We ran HSE06 on a Si dangling bond with three C neighbors and an added F atom near the 4H-SiC(11-20)/SiO2 interface (0.8 Å into the 4H-SiC from interface 2) (remark: one site in one model; shallow levels aren't counted; a lower structure may be missing) and found that its stable charge state across the 4H-SiC band gap is 0.00 e.